Calculations on the (11-20) surface of Ru2Ir2CuAl3 (R-3m) (8.4 Å film) with DFT (PBEsol) yield a work function of 4.95 eV. Calculations on the (110) surface of MgWRh2 (P4/mmm) (6.1 Å film) with HSE06 hybrid DFT yield a work function of 4.41 eV. Calculations on a (110) slab of AuCu$_2$ (I4/mmm, No. 139) (10.8 Å film) with N12 yield a work function of 4.57 eV. Calculations on a (100) slab of Mg$_4$Sn$_3$ (Immm, No. 71) (4.9 Å film) with HSEsol yield a work function of 3.96 eV. With DFT (PBEsol), we obtain for the (0001) surface of eta-TiNi3 (P63/mmc) (10.3 Å film) a work function of 5.16 eV. Calculations on a (010) slab of Pd$_3$Ag$_2$Sn (Cmmm, No. 65) (12.3 Å film) with r2SCAN+SOC yield a work function of 4.37 eV. Calculations on a (101) slab of BaMgAu (P4/nmm, No. 129) (11.9 Å film) with DFT (PBEsol) yield a work function of 3.43 eV. Calculations on a (110) slab of Ti$_4$WCo$_3$ (P4/mmm, No. 123) (6.4 Å film) with HSE06 hybrid DFT yield a work function of 4.46 eV. With DFT (PBEsol), we obtain for a (100) slab of Ce$_2$Pd$_2$In (P4/mbm, No. 127) (7.7 Å film) a work function of 2.97 eV. With r2SCAN+rVV10, we obtain for a (010) slab of PtNiZn$_3$ (C2/c, No. 15) (13.6 Å film) a work function of 3.85 eV. Calculations on the (100) surface of W5Ag3 (Immm) (8.3 Å film) with HSE06 hybrid DFT yield a work function of 4.00 eV. With HSE06 hybrid DFT, we obtain for a slab model of the (10$\bar{1}$0) surface of Hf$_2$Co$_3$Ge (about 9 Å thick (on the ordered crystal's own axes), with Mn for the outermost Co) (remark: doubtful) a work function of 4.21 eV. Calculations on a (110) slab of Sr$_4$Mg$_3$Ag (P4/mmm, No. 123) (14.3 Å film) with r2SCAN+rVV10 yield a work function of 2.88 eV. With r2SCAN meta-GGA, we obtain for a (11$\bar{2}$0) slab of CsReCl$_6$ (R$\bar{3}$, No. 148) (14.0 Å film) a work function of 6.44 eV. With r2SCAN meta-GGA, we obtain for a slab model of the (110) surface of VIrCuGa (about 10 Å thick, with Ag for the outermost Cu) a work function of 4.74 eV. With r2SCAN meta-GGA, we obtain for a (11$\bar{2}$0) slab of Be$_2$Zr (P6/mmm, No. 191) (9.5 Å film) a work function of 3.95 eV. Calculations on a (0001) slab of BaMg$_3$ (P6$_3$/mmc, No. 194) (8.0 Å film) with r2SCAN meta-GGA yield a work function of 2.42 eV. Calculations on the (010) surface of Au3CuGa2 (Pmmn) (10.7 Å film) with GAM (remark: doubtful) yield a work function of 4.26 eV. Calculations on a (010) slab of ordered NiGe$_{0.5}$Si$_{0.5}$ (Pmc2$_1$, No. 26) (5.6 Å film) with DFT (PBEsol) yield a work function of 4.45 eV. Calculations on a slab model of the (001) surface of ScNbGe (about 7 Å thick (on the ordered crystal's own axes), with La for the outermost Sc) with HISS+SOC yield a work function of 2.71 eV. With HSE06 hybrid DFT, we obtain for a (10$\bar{1}$0) slab of ScNi$_3$Ga$_2$ (P6$_3$/mmc, No. 194) (3.5 Å film) a work function of 4.33 eV. With r2SCAN+rVV10, we obtain for a (100) slab of ZrNiCuSi$_2$ (I$\bar{4}$m2, No. 119) (7.4 Å film) a work function of 4.53 eV. Calculations on a (110) slab of Nb$_5$In (P4/mmm, No. 123) (9.6 Å film) with HSEsol+SOC yield a work function of 4.72 eV. Calculations on a slab model of the (110) surface of VWFe$_2$ (about 8 Å thick, with Ni for the outermost Fe) with r2SCAN meta-GGA yield a work function of 4.41 eV. Calculations on a (110) film of Fe2CuAl3 (about 8 Å thick, with Mn for the outermost Cu) with r2SCAN meta-GGA (remark: doubtful) yield a work function of 4.51 eV. Calculations on a slab model of the (100) surface of LaPtAuAl$_2$ (about 9 Å thick (on the ordered crystal's own axes), with Mg for the outermost Al) with HSE06 hybrid DFT yield a work function of 3.61 eV. Calculations on a (110) slab of MgLa$_2$ (P4/mmm, No. 123) (5.3 Å film) with HSE06 hybrid DFT yield a work function of 3.04 eV. Calculations on a (010) slab of Ca$_2$PtAu (P2$_1$/m, No. 11) (4.4 Å film) with DFT (PBEsol) yield a work function of 3.18 eV. With HSE06 hybrid DFT, we obtain for a (110) slab of Ag$_7$Al$_3$ (Pmm2, No. 25) (4.7 Å film) a work function of 4.34 eV. Calculations on a (101) slab of Au$_2$Sn (I4/mmm, No. 139) (10.2 Å film) with DFT (PBEsol) yield a work function of 4.30 eV. With DFT-LDA, we obtain for a slab model of the (110) surface of YAuCuIn (about 10 Å thick, with Ag for the outermost Au) a work function of 3.80 eV. With SG4, we obtain for a (110) slab of WPd$_5$Cu$_4$ (P4/mmm, No. 123) (7.9 Å film) a work function of 4.78 eV.